formula; symmetry; case; functional; remark; result
monoclinic In4AlP2Sb3(1 0 0) surface; C2; film 19.5 angstroms in thickness; HSE06; -; theoretical smallest direct gap 1.428 eV
triclinic Ge3PO4F3; P1; neutral F self-interstitial (F_i), 33 atoms per supercell; TPSSh; doubtful; theoretical widest gap near the Fermi level 1.927 eV
rhombohedral Cd2Hg2STe3(11-20) surface; R3m; film 6.7 angstroms in thickness; r²SCAN+SOC; doubtful: it includes the strain energy of another functional's geometry; surface energy 0.2 J/m2
orthorhombic Ag2SiS3(1 0 0) surface; Cmc2_1; film 5.7 angstroms in thickness; HSE06; -; surface energy 0.1 J/m2
trigonal Ta2Nb; P-3m1; -; r²SCAN; doubtful: two programs disagree under PBEsol; refractive index at 589 nm 2.294
orthorhombic Sc2Cu2Sn(1 1 0) surface; Cmmm; film 15.8 angstroms in thickness; r²SCAN; -; surface energy 1.6 J/m2
orthorhombic Sc4ZrN5(0 1 0) surface; Immm; film 8.9 angstroms in thickness; HSE06; -; theoretical band gap 0.0 eV
Ir2CoZn; -; (100)-cut slab, film thickness ~9 Å; r²SCAN; doubtful; net moment 0.3 μB/atom